Calculated properties

formula & space group & functional & remark & magnetic moment [μB per atom] \\
\hline
F7KW & R3m & HSE06 & - & 0.00 \\
KAu & Pnma & PBE & - & 0.00 \\
Ir6MoSn & P-6m2 & PBE & - & 0.00 \\
Bi2CdMg2 & Pbcn & r2SCAN & - & 0.00 \\
BaGa2Se4 & P4/nbm & PBE & - & 0.00 \\
rock-salt RbI & Fm-3m & HSE06 & - & 0.00 \\
Ba2GeTe4 & I-42m & r2SCAN+rVV10 & - & 0.00 \\
MgGa2Se4 & I-4 & rev-vdW-DF2 & - & 0.00 \\
potassium hexafluorovanadate(V) & Fm-3m & r2SCAN+U & - & 0.00 \\
N6Nd3Ta2 & I4/mmm & PBE & 4f moments left out & 0.00 \\
Dy2MnO7Sb & Imma & r2SCAN+U & 4f moments left out; the magnetic order is undecided & 0.00 \\
CrO3W & R-3 & r2SCAN+U & - & 0.00 \\